{"formula": "Ti2AlC MAX phase", "sg": "P63/mmc", "case": "Pb substituting for Ti, 1 in 16", "xc": "r²SCAN", "D(E) averaged from about 0.4 eV below to about 0.4 eV above EF [states/eV per atom]": 0.380}
{"formula": "yttrium hexaboride", "sg": "#221", "case": "Cd-for-Y substitution, on 1 of 8 sublattice sites", "xc": "SevenNet-0 (machine-learned potential)", "ΔE_sub [eV]": 4.46}
{"formula": "U2SbN2", "sg": "P-3m1", "case": "(11-20) surface, 5.7 Å film", "xc": "rev-vdW-DF2+SOC", "D(E) averaged from about 0.2 eV below to about 0.2 eV above EF [states/eV per atom]": 1.889}
{"formula": "Ga₅Mg", "sg": "#12", "case": "(100)-oriented surface, 9.1-Å-thick slab", "xc": "GGA-PBEsol", "E_surf [J/m2]": 0.66}
{"formula": "NbNi4Al5", "sg": "P4/mmm", "case": "(110) surface, 8.1 Å film", "xc": "HISS+SOC", "D(E) averaged from about 0.2 eV below to about 0.2 eV above EF [states/eV per atom]": 0.345}
{"formula": "AlZn₂Cu₅", "sg": "#139", "case": "(100)-oriented surface, 7.4-Å-thick slab", "xc": "HSE", "remark": "doubtful", "D(E) averaged from about 0.2 eV below to about 0.2 eV above EF [states/eV per atom]": 0.297}
{"formula": "AgRhPd", "sg": "#10", "xc": "r²SCAN", "average volume per atom [Å³/atom]": 15.2}
{"formula": "TiZrHf₂N₄", "sg": "#123", "case": "C-for-N substitution (next to 4 Hf and 2 Zr), on 1 of 16 sublattice sites", "xc": "r²SCAN", "ΔE_sub [eV]": 1.38}
{"formula": "LiCNS", "sg": "#62", "case": "neutral S vacancy defect, supercell of 32 atoms", "xc": "B1WC", "theoretical largest Eg near the Fermi energy [eV]": 4.721, "theoretical gap between the highest occupied and lowest unoccupied levels [eV]": 4.721}
{"formula": "AlGaIn₂Sb₄", "sg": "#115", "case": "neutral Al on the Ga site, supercell of 32 atoms", "xc": "HSE", "theoretical largest Eg near the Fermi energy [eV]": 0.826, "theoretical gap between the highest occupied and lowest unoccupied levels [eV]": 0.826}
{"formula": "SrLa2SnO6", "sg": "R3", "case": "Ce substituting for La (site 2 of 2), 1 in 8", "xc": "r²SCAN", "M_tot per cell [Bohr magnetons]": 1, "maximum local spin moment [Bohr magnetons]": 0.940}
{"formula": "L12 Ru₃Nb", "case": "vanadium-for-Nb substitution, on 1 of 8 sublattice sites", "xc": "r²SCAN", "D(E) averaged from about 0.4 eV below to about 0.4 eV above EF [states/eV per atom]": 1.041}